First-principles data

rigid-ion Morse (force field) run on ordered Sn0.5Ge0.25Si0.25O2 (Pmmm, #47) finished: wavenumber of the lowest-lying optical phonon at the Brillouin zone centre (negative if imaginary) = -217.6 cm⁻¹
PET-OMat-S (machine-learned potential) run on ZnSiN2 (P3m1, #156), under biaxial strain of +0.75% in the (0001) plane finished: wavenumber of the lowest-lying optical phonon at the Brillouin zone centre (negative if imaginary) = 178.7 cm⁻¹
MACE-MPA-0 (machine-learned potential) run on Ni3Ag3Sn2 (Pmm2, #25) finished: wavenumber of the lowest-lying optical phonon at the Brillouin zone centre (negative if imaginary) = 55.84 cm⁻¹
GFN1-xTB (tight binding) run on 1T-NbSe2, under biaxial strain of -1.5% in the (0001) plane finished: wavenumber of the lowest-lying optical phonon at the Brillouin zone centre (negative if imaginary) = 109.8 cm⁻¹
MS2 run on antifluorite Mg2Sn finished: wavenumber of the lowest-lying optical phonon at the Brillouin zone centre (negative if imaginary) = 191.4 cm⁻¹
DFT (r2SCAN) run on ordered In0.25Ga0.75Sb (R3m, #160) finished: wavenumber of the lowest-lying optical phonon at the Brillouin zone centre (negative if imaginary) = 32.09 cm⁻¹
PW91 run on NbP (P-6m2, #187) finished: wavenumber of the lowest-lying optical phonon at the Brillouin zone centre (negative if imaginary) = 320.3 cm⁻¹
DFT (r2SCAN) run on t-Te, uniaxially strained by +2.4% along [0001] finished: wavenumber of the lowest-lying optical phonon at the Brillouin zone centre (negative if imaginary) = 80.63 cm⁻¹
DFT (PBEsol) run on Ga2AlAs3 (Imm2, #44), uniaxially strained by +3% along [010] finished: wavenumber of the lowest-lying optical phonon at the Brillouin zone centre (negative if imaginary) = 75.47 cm⁻¹
PET-OMat-S (machine-learned potential) run on NbCoCu (Imma, #74) finished: wavenumber of the lowest-lying optical phonon at the Brillouin zone centre (negative if imaginary) = -31.01 cm⁻¹
DFT (PBE) run on ordered InP0.5Sb0.5 (P3m1, #156) finished: wavenumber of the lowest-lying optical phonon at the Brillouin zone centre (negative if imaginary) = 37.54 cm⁻¹
RPBE run on cuprite (Cu2O), under biaxial strain of +0.8% in the (001) plane finished: wavenumber of the lowest-lying optical phonon at the Brillouin zone centre (negative if imaginary) = 51.04 cm⁻¹
MACE-MPA-0 (machine-learned potential) run on CSi3O8 (Fmm2, #42) finished: wavenumber of the lowest-lying optical phonon at the Brillouin zone centre (negative if imaginary) = -162.1 cm⁻¹
r2SCAN+D3(BJ) run on YI (P-3m1, #164) finished: wavenumber of the lowest-lying optical phonon at the Brillouin zone centre (negative if imaginary) = 27.22 cm⁻¹
DFT (r2SCAN) run on KInSe2 (P-4m2, #115) finished: wavenumber of the lowest-lying optical phonon at the Brillouin zone centre (negative if imaginary) = 38.40 cm⁻¹
DFT (PBEsol) run on Gd2O2Se (P-3m1), +1.5% uniaxial strain along [0001] finished: wavenumber of the lowest-lying optical phonon at the Brillouin zone centre (negative if imaginary) = 101.1 cm⁻¹